MnCo2Al (Fm-3m) / r2SCAN meta-GGA / elastic-constant Debye temperature TD: 589.5 K
tetragonal zinc metastannate (I4/mcm) / GAM / frequency of the lowest Γ-point optical mode (negative values denote imaginary frequencies): -295.9 cm-1